Computed values

Calculations on the recoil ejection of WCl from the surface of Cl/W(110) at a coverage of 3.5 atoms/nm² (whole WCl group kicked away from the surface along its normal, ligands shared with neighbours included, 10 W-W and 2 Cl-W surface bonds, W 1.91 Å below the topmost atom, 0.85 nm² slab cell at 0 K, single trajectory, 12.74 eV recoil) with r2SCAN molecular dynamics yield a normal kinetic energy of WCl at 16.14 fs of 11.38 eV, a normal kinetic energy of WCl at 33.46 fs of 9.55 eV, a normal kinetic energy of WCl at 52.17 fs of 7.51 eV, a normal kinetic energy of WCl at 71.94 fs of 5.67 eV, a normal kinetic energy of WCl at 94.35 fs of 4.16 eV and a normal kinetic energy of WCl at 124.47 fs of 2.72 eV.